First-principles data

Formula & Space group & System & Theory & Remark & Result \\
\hline
orthorhombic GaSCl & Pmn21, orthorhombic & - & r2SCAN+rVV10 & - & mean on site force constant (Ga) 206 N/m; mean on site force constant (S) 167 N/m; mean on site force constant (Cl) 98 N/m \\
tetragonal spinel LiZnNbO4 & - & - & r²SCAN & - & isochoric specific heat at 298 K 0.580 J/(g K) \\
Cs2ZrSe3 & Cmcm & electrons & HSE06 + SOC & - & Seebeck coefficient at 300 K (doping 1e+18 per cm³) -558 μV/K; Seebeck coefficient at 300 K (doping 1e+19 per cm³) -362 μV/K; Seebeck coefficient at 300 K (doping 1e+20 per cm³) -186 μV/K; Seebeck coefficient at 300 K (doping 1e+21 per cm³) -23 μV/K \\
rhombohedral SrCa8Sb6 & R-3, rhombohedral & CB electrons & r2SCAN + SOC & - & highest power factor over relaxation time (300 K) 15 ×10¹⁰ W/(m K² s); highest power factor over relaxation time (600 K) 28 ×10¹⁰ W/(m K² s); highest power factor over relaxation time (900 K) 37 ×10¹⁰ W/(m K² s) \\
ZnSc2S4 & Fd-3m & - & r²SCAN & - & static dielectric constant 15.4 \\
monoclinic Zn2Sn2As3N & C2, monoclinic & - & r2SCAN + SOC & The undoped crystal's own electrons and holes change the coefficient by 10 μV/K or more up to 10¹⁹ per cm³ at 300 K, up to 10²⁰ at 600 K and up to 10²⁰ at 900 K, and the second set's often at heavier doping and lower temperature too. Those values, of which some even have their sign reversed, hang on the gap, and on giving electrons and holes the same relaxation time. r2SCAN usually makes a gap too narrow. HSE06 gives these bands a gap of 0.27 eV & undoped Seebeck coefficient (third, 300 K) -111 μV/K; undoped Seebeck coefficient (third, 600 K) -100 μV/K; undoped Seebeck coefficient (third, 900 K) -100 μV/K \\
Er3AlC & Pm-3m & holes & r2SCAN + SOC & The undoped crystal's own electrons and holes change the coefficient by 10 μV/K or more up to 10²⁰ per cm³ at 300 K, up to 10²¹ at 600 K and up to 10²¹ at 900 K, and the second set's often at heavier doping and lower temperature too. Those values, of which some even have their sign reversed, hang on the overlap, and on giving electrons and holes the same relaxation time. r2SCAN can close a real gap. In the DFT code and without spin-orbit coupling, HSE06 gives these bands no gap & Seebeck coefficient at 600 K (doping 1e+18 per cm³) -32 μV/K; Seebeck coefficient at 600 K (doping 1e+19 per cm³) -31 μV/K; Seebeck coefficient at 600 K (doping 1e+20 per cm³) -15 μV/K; Seebeck coefficient at 600 K (doping 1e+21 per cm³) 78 μV/K \\
orthorhombic Dy2FeC4 & Ibam, orthorhombic & - & r²SCAN & - & volume 12.8 Å³ per atom \\
tetragonal HgCd3Te4 & P-4m2, tetragonal & - & r²SCAN & - & mean electronic permittivity 8.80; mean static permittivity 13.0; mean polar phonon 16 meV; mean phonon 12 meV \\
monoclinic BaTa2N4 & Cc, monoclinic & - & r²SCAN & - & largest Pockels coefficient 4.38 pm/V; largest n3r 47.0 pm/V; largest n3r over the permittivity along the field 4.14 pm/V \\
orthorhombic CaFeOSe & Cmc21, orthorhombic & - & r2SCAN and HSE06 & - & electronic permittivity 4.90; ionic permittivity 5.15; refractive index 2.21; birefringence 0.136; reflectance below the gap 0.143; electronic polarisability 10.1 Å³ per formula unit \\
trigonal Zn5SeS4 & P3m1, trigonal & - & r²SCAN & - & theoretical non-polar reference's band gap 1.23 eV \\
triclinic BaMnP2O7 & P-1, triclinic & - & r2SCAN+U & has imaginary modes & most imaginary phonon frequency -17 cm-1; highest phonon frequency 1251 cm-1; highest longitudinal phonon frequency at gamma 1251 cm-1 \\
orthorhombic CsPrZnTe3 & Cmcm, orthorhombic & - & r2SCAN+rVV10 & - & rms displacement along one axis at 298 K (Cs) 0.168 Å; rms displacement along one axis at 298 K (Pr) 0.123 Å; rms displacement along one axis at 298 K (Zn) 0.140 Å; rms displacement along one axis at 298 K (Te) 0.123 Å \\
SrPdIrO6 & P-31c & - & r2SCAN and HSE06 & - & static dielectric constant 13.7 \\
cubic GaSi23 & Pm-3n, cubic & temp. 600 K & r²SCAN & - & frequency below which heat is carried (50%) 117 cm-1; frequency below which heat is carried (90%) 250 cm-1 \\